First-principles data

DFT-PBEsol run on CdSe (space group Cmc21, no. 36), neutral selenium vacancy defect, biaxially strained by -0.8% in the (11-20) plane, supercell of 32 atoms, cadmium-rich finished: defect formation energy = 1.48 eV
SevenNet-0 (machine-learned potential) run on ordered Si0.5Ge0.5 (space group Pmma, no. 51), neutral silicon on the germanium site, in-plane biaxial strain of -1.2%, (100) orientation (pseudocubic {110}), 32-atom simulation cell, Si-rich growth conditions finished: defect formation energy = -0.03 eV
GFN1-xTB (tight binding) run on Ge (space group I41/amd, no. 141), neutral monovacancy, referenced to the elemental phases, 32 atoms per supercell, biaxial ε_∥ = +0.5% in (001) finished: defect formation energy = 0.92 eV [experiment: Ge (Fd-3m): vacancy formation energy 192.9 kJ/mol]
DFT-PBEsol run on sulvanite NbCu3S4 (space group P-43m, no. 215), neutral niobium on the copper site, vs. pure elements, 32 atoms/cell finished: defect formation energy = 1.27 eV